Calculated properties

compound & space group & method & remark & energy relative to the composition-weighted average of InGa$_{3}$As$_{2}$Sb$_{2}$ and InAl$_{3}$As$_{2}$Sb$_{2}$ in their Pm forms [meV/atom] \\
\hline
Ga$_{2}$AlInAs$_{2}$Sb$_{2}$ & Pm & r²SCAN0 & doubtful: it includes the strain energy of another functional's geometry & 1.571 \\